Computed values

With WC, we obtain for Li₂CaAg₃ (P3̄m1, trigonal) (remark: doubtful: it includes the strain energy of another functional's geometry) an energy of mixing ΔE_mix (reference states: LiAg and CaAg, both in space group Pm3̄m) of 26.9 meV per atom.